DFT results

With SevenNet-l3i5 (machine-learned potential), we obtain for Rh substituting for Co (site 2 of 3) in Y2FeCo3Si4 (P-4m2) (1 in 12) a substitutional energy of -0.58 eV.
With DFT-LDA, we obtain for a germanium dopant on a gallium site in Ti2GaN (P63/mmc, No. 194) (1 in 8) (remark: doubtful: it includes the strain energy of another functional's geometry) a substitutional energy of -0.14 eV.
With r2SCAN+SOC, we obtain for a cadmium dopant on a molybdenum site (10-fold site) in MoAl4 (Cm, No. 8) (1 in 6) (remark: doubtful: it includes the strain energy of another functional's geometry) a substitutional energy of 2.70 eV.
With PET-OMAD-S (machine-learned potential), we obtain for a sodium dopant on a scandium site (15-fold site) in Sc5Ge3 (P63/mcm, No. 193) (1 in 20) a substitutional energy of 1.92 eV.
Calculations on an aluminum dopant on a silicon site (next to 2 Ge and 2 Si) in ordered Ge0.375Si0.625 (P-4m2, No. 115) (1 in 20) with hybrid DFT (HSE06) (remark: doubtful: it includes the strain energy of another functional's geometry) yield a substitutional energy of 0.86 eV.
With r2SCAN+SOC, we obtain for a tellurium dopant on an antimony site (site 4 of 6) in In5AlSb6 (P3m1, No. 156) (1 in 18) (remark: doubtful: it includes the strain energy of another functional's geometry) a substitutional energy of 0.28 eV.
With r2SCAN+SOC, we obtain for Se substituting for As (site 2 of 3) in In5AlN3As3 (Cm) (1 in 9) (remark: doubtful: it includes the strain energy of another functional's geometry) a substitutional energy of -0.60 eV.
Calculations on a manganese dopant on a titanium site in TiCo2NiSi5 (P3m1, No. 156) (1 in 4) with hybrid DFT (HSE06) (remark: doubtful: it includes the strain energy of another functional's geometry) yield a substitutional energy of 1.64 eV.
With optB88-vdW, we obtain for a scandium dopant on a vanadium site in CsCl-type VRu (1 in 16) (remark: doubtful: it includes the strain energy of another functional's geometry) a substitutional energy of -0.99 eV.
With rVV10, we obtain for an antimony dopant on a tellurium site (site 5 of 5) in ordered Bi2S0.5Te2.5 (P1, No. 1) (1 in 15) a substitutional energy of 0.86 eV.
Calculations on an aluminum dopant on an indium site (site 1 of 3) in ordered In0.6Ga0.4P (Cm, No. 8) (1 in 9) with DFT (r2SCAN) yield a substitutional energy of -0.78 eV.
Calculations on Re substituting for Zr in reidite (ZrSiO4) (I41/a) (1 in 8) with DFT (r2SCAN) yield a substitutional energy of 9.77 eV.
With DFT (r2SCAN), we obtain for an indium dopant on a tin site in LaIrSn (P31m, No. 157) (1 in 9) a substitutional energy of 0.35 eV.
With DFT (PBEsol), we obtain for a silver dopant on a cadmium site (site 2 of 3) in ordered Cd0.5Zn0.5Te (C2, No. 5) (1 in 9) a substitutional energy of 1.12 eV.
Calculations on Ca substituting for Ba in BaHOI (Pnma) (1 in 8) with PET-OMat-S (machine-learned potential) yield a substitutional energy of 0.26 eV.
Calculations on a selenium dopant on a nitrogen site (5-fold site) in Rb2N3I (P4/mbm, No. 127) (1 in 12) with DFT (PBEsol) yield a substitutional energy of 2.17 eV.
With PET-MAD-S 1.6 (machine-learned potential), we obtain for a tantalum dopant on a hafnium site (13-fold site) in Hf3Te2 (I4/mmm, No. 139) (1 in 15) (remark: doubtful: it includes the strain energy of another functional's geometry) a substitutional energy of 1.00 eV.
With optB88-vdW, we obtain for Na substituting for Li in Li2NbVSe4 (P-6m2) (1 in 8) a substitutional energy of 0.42 eV.
Calculations on a tin dopant on a hafnium site in Ti3HfCN3 (Pm-3m, No. 221) (1 in 4) with DFT (PBEsol) yield a substitutional energy of 6.32 eV.
With DFT (r2SCAN), we obtain for an arsenic dopant on an antimony site in Ti10Al3Sb3 (P-62m, No. 189) (1 in 6) a substitutional energy of -1.03 eV.
Calculations on Se substituting for C (site 4 of 5) in Nb4W2C5 (C2) (1 in 15) with MACE-MPA-0 (machine-learned potential) yield a substitutional energy of 2.38 eV.
With r2SCAN+SOC, we obtain for La substituting for Zr in ZrS (P4/nmm) (1 in 16) a substitutional energy of -0.53 eV.
With DFT (r2SCAN), we obtain for an arsenic dopant on a selenium site (6-fold site) in ScAgSe2 (R3m, No. 160) (1 in 14) a substitutional energy of 1.84 eV.
Calculations on a silicon dopant on a chromium site in cubic Laves phase NbCr2 (1 in 16) with DFT (r2SCAN) yield a substitutional energy of -2.14 eV.